Calculated properties

compound  symmetry  system  theory  remark  result  measured
AsClTe  Pnma, orthorhombic  (103)-oriented surface  r²SCAN+rVV10  -  surface energy 0.32 J/m2  -
FO3SrV  P21/c, monoclinic  -  r²SCAN  -  density 4.24 g/cm³; energy above competing phases 83 meV/atom; cohesive energy 5.74 eV/atom  -
O3PdSe  P21/m, monoclinic  (001)-oriented surface  r²SCAN+rVV10  -  ionization energy 5.51 eV  -
CuGa2Mn3  P-3m1, trigonal  -  r²SCAN  the magnetic order is undecided  largest atomic moment 3.68 μB; magnetisation 0.48 T; size of the spin polarisation at Fermi level 17 %; lead of parallel spins over the best other order -7 meV per magnetic atom  -
antiperovskite Mg3AsN  Pm-3m  -  r²SCAN  -  shear modulus 80 GPa; Young's modulus 188 GPa  -
MgS  P42/mmc, tetragonal  -  r²SCAN  -  density 2.03 g/cm³; energy above competing phases 444 meV/atom; cohesive energy 3.57 eV/atom  MgS (Fm-3m): cohesive energy = 739 kJ/mol, or 3.83 eV per atom (heats of formation); MgS (cubic, Fm-3m): density = 2.68 g/cm³ (theoretical density)
GdBiO3  P21/m  -  r²SCAN  -  largest atomic moment 6.87 μB; magnetisation 0.00 T; lead of parallel spins over the best other order -3 meV per magnetic atom  -
Ga2RhV  P4/nmm, tetragonal  -  r²SCAN  -  density 8.70 g/cm³; energy above competing phases 62 meV/atom; cohesive energy 4.40 eV/atom; states at Fermi level 0.70 per eV per atom  -
CrN2W  Amm2, orthorhombic  -  HSE06  -  calculated least direct gap 0.06 eV  -
O3PdTi  Cmmm, orthorhombic  -  HSE06  -  calculated least direct gap 1.14 eV; calculated band gap with spin-orbit coupling 0.80 eV; density 6.00 g/cm³; energy above competing phases 160 meV/atom  -
BaMg2Sb2  P-3m1, trigonal  -  diffusion Monte Carlo on cohesion (with LDA's fixed nodes)  -  cohesive energy by diffusion Monte Carlo 2.96 eV per atom  -
GaTiN2  R3m  -  r²SCAN  -  calculated band gap 0.00 eV  -
AlCuMgTe3  C2221, orthorhombic  -  r²SCAN+rVV10  -  net magnetic moment 0.00 μB/atom  -
BeC2CaO6  C2/c, monoclinic  -  r²SCAN  -  density 2.76 g/cm³; energy above competing phases 17 meV/atom; cohesive energy 6.02 eV/atom  -
Cu2BeO4  I41/amd  -  r²SCAN  -  net magnetic moment 0.00 μB/atom  -
Co3Mo4Si5  Amm2, orthorhombic  -  r²SCAN  -  bulk modulus 265 GPa  -